DFT results

Crystal	Space group	System	Functional	Remark	Surface energy γ [J m-2]
Fe₅Ni₇(1 0 0)	#12	t_film = 15.8 Å	hybrid DFT (HSE06)	doubtful: it includes the strain energy of another functional's geometry	1.81
InTaO4	Cmmm	(100) surface, 10.1 Å film	DFT (r2SCAN)	-	2.53
ordered Ga₀.₅Al₀.₅N(0 1 0)	#33	t_film = 9.4 Å	hybrid DFT (HSE06)	-	2.16
HfCoSi	I4/mmm	(100) surface, 7.4 Å film	r2SCAN+rVV10	-	2.87
In3As2Sb	Cmc21	(010) surface, 11.4 Å film	DFT (PBEsol)	-	0.45
AgTlO₂(112̄0)	#166	t_film = 8.6 Å	BLYP	doubtful: it includes the strain energy of another functional's geometry	0.34
ordered RbMg₀.₅Cd₀.₅F₃(1 1 0)	#225	t_film = 11.9 Å	BLYP+D3(BJ)	doubtful: it includes the strain energy of another functional's geometry	1.21
K₂MnCl₄Br₂(1 0 1)	#139	t_film = 5.7 Å	PBEsol+U+SOC	doubtful: it includes the strain energy of another functional's geometry	0.07